Within GGA-PBEsol, Mn3ReO6(010) surface [P21/c] (10.5 Å thick film) (remark: not the ground state; doubtful: the cell isn't fully relaxed) is found to have a surface energy of 0.82 J/m2.
The (100) surface of Ti3TaW4 [Cmm2] (7.9 Å film) was studied in r²SCAN, where its surface energy equals 2.92 J/m2.
CoCuAl2(110) surface [Fm-3m] (8.2 Å thick film) was studied in HSE (remark: doubtful: it includes the strain energy of another functional's geometry), where its surface energy equals 1.54 J/m2.
Within HSE, Zr5VRu4(110) surface [P4/mmm] (9.1 Å thick film) (remark: doubtful: it includes the strain energy of another functional's geometry) is found to have a surface energy of 1.96 J/m2.
Mo2GaC MAX phase(10-10) surface [P63/mmc] (5.3 Å thick film) was studied in PET-MAD-S 1.6 (machine-learned potential), where its surface energy equals 2.30 J/m2.
Sc2S3(010) surface [Fddd] (10.3 Å thick film) was studied in r²SCAN, where its surface energy equals 0.55 J/m2.
Within r2SCAN+rVV10, Ti3Ni2(110) surface [P4/mmm] (4.2 Å thick film) is found to have a surface energy of 1.98 J/m2.
Within DFT-LDA, YAgSe2(001) surface [P-421m] (12.8 Å thick film) (remark: doubtful: it includes the strain energy of another functional's geometry) is found to have a surface energy of 0.54 J/m2.
Within PET-OMat-S (machine-learned potential), Pd3In2As(100) surface [Cmc21] (11.6 Å thick film) (remark: doubtful: the cells may differ in a second way, such as a distortion that only some of them made, so their differences needn't come from the stated change) is found to have a surface energy of 0.80 J/m2.
Within SevenNet-l3i5 (machine-learned potential), Mo2Co3Si4(010) surface [Imm2] (11.6 Å thick film) is found to have a surface energy of 2.08 J/m2.
FeBi2(101) surface [I4/mcm] (10.9 Å thick film) was studied in PET-OMat-S (machine-learned potential), where its surface energy equals 0.33 J/m2.
Within r²SCAN, LiVTiSe4(010) surface [Cm] (3.5 Å thick film) (remark: doubtful: it includes the strain energy of another functional's geometry) is found to have a surface energy of 0.27 J/m2.
V4Rh4Co(001) surface [I4/mmm] (7.3 Å thick film) was studied in HISS (remark: doubtful: it includes the strain energy of another functional's geometry), where its surface energy equals 2.96 J/m2.
The (11-20) surface of InSbSe2 [R-3m] (10.4 Å film) was studied in r²SCAN, where its surface energy equals 0.35 J/m2.
Within HSE, ZrRhAs(010) surface [Pnma] (5.9 Å thick film) (remark: doubtful: it includes the strain energy of another functional's geometry) is found to have a surface energy of 2.11 J/m2.
Within DFT-LDA, RhPd3As8(0001) surface [R-3] (10.4 Å thick film) (remark: doubtful: it includes the strain energy of another functional's geometry) is found to have a surface energy of 1.36 J/m2.
Hf2TiSiC4(11-20) surface [P3m1] (8.5 Å thick film) was studied in HSE, where its surface energy equals 1.61 J/m2.
Within r²SCAN, Bi2InS4I(010) surface [C2/m] (9.8 Å thick film) is found to have a surface energy of 0.39 J/m2.
ZrPtSi(10-10) surface [P-62m] (15.1 Å thick film) was studied in N12 (remark: doubtful: it includes the strain energy of another functional's geometry), where its surface energy equals 2.40 J/m2.
Within GGA-PBEsol, Zr4Ag3(100) surface [I4/mmm] (5.0 Å thick film) is found to have a surface energy of 1.81 J/m2.
Zr2CoNi(010) surface [P21/m] (4.0 Å thick film) was studied in DFT-LDA (remark: doubtful: it includes the strain energy of another functional's geometry), where its surface energy equals 2.20 J/m2.
Within GGA-PBEsol, the (11-20) surface of NiCu3Al6 [P3m1] (4.1 Å film) is found to have a surface energy of 1.37 J/m2.
SrPd2Al(10-10) surface [P63/mmc] (11.3 Å thick film) was studied in PET-OMAD-S (machine-learned potential), where its surface energy equals 1.30 J/m2.
Co3CuAl2(11-20) surface [P3m1] (3.9 Å thick film) was studied in r²SCAN (remark: doubtful), where its surface energy equals 1.89 J/m2.